Simulation summary

Within r²SCAN, the (118) facet of tetragonal Cu2TiP (I4_1/amd) is found to have an E_surf of 1.5 J/m2.
monoclinic NbMg2N3 (C2/c) was studied in HSE, where its calculated direct gap Eg^dir equals 3.01 eV and its calculated electronic band gap Eg with SOC included equals 2.30 eV.